Simulation summary

Calculations on rhombohedral ScTaC₂ (space group R3m) with PBEsol yield a mass density of 8.732 g/cm3, an average nearest-neighbour interatomic distance of 2.211 Å, a cell parameter a of 3.145 Å, a lattice parameter c of 16.64 Å and an average C-site bond length (6 nearest neighbors) of 2.289 Å.